Calculated properties

Se1 Si2 (No. 63)
functional: r²SCAN+D4
average volume per atom: 22.9 Å³/atom

Cs2 O3 Sn2 (No. 62)
functional: r²SCAN+rVV10
crystal density: 4.99 g/cm^3
energy relative to competing phases: -51 meV per atom
cohesive energy per atom: 4.06 eV per atom
measured: density 4.84 g/cm³ (orthorhombic)

Al1 Br3 La3 (No. 221)
functional: r²SCAN
average volume per atom: 33.7 Å³/atom

Co1 Fe1 Y1 (No. 74)
functional: r²SCAN
crystal density: 7.00 g/cm^3
energy relative to competing phases: 76 meV per atom
cohesive energy per atom: 4.57 eV per atom
density of states at the Fermi level: 0.51 per eV per atom

CaZn2(PO4)2 (P-1)
functional: Boltzmann equation in r²SCAN
coherence fraction κC/(κP + κC) at 300 K from r2SCAN BTE calculations: 17.32 %
lattice thermal conductivity anisotropy ratio κ_max/κ_min at 300 K (BTE, r2SCAN): 1.52
lowest directional κL at 300 K (r2SCAN): 1.72 W/mK
mean relative phonon linewidth at 300 K (BTE, r2SCAN): 3.55 %
direction-averaged lattice contribution to the thermal conductivity at 300 K from Boltzmann transport theory at the r2SCAN level: 2.14 W/mK

CuSc5S8 (F-43m)
functional: r²SCAN
bulk modulus B: 80 GPa

Mg3 S4 Zn1 (No. 215)
functional: HSEsol
magnetic moment: 0.00 μ_B/atom

(101)-oriented Sc2 Si1 surface (No. 62)
functional: r²SCAN+rVV10
surface energy σ: 1.59 J m-2